DFT results

- SnCd4Se5 (I-4), +2% biaxial strain in the (001) plane: DFT (r2SCAN) out-of-plane strain normal to (001) -3.162 %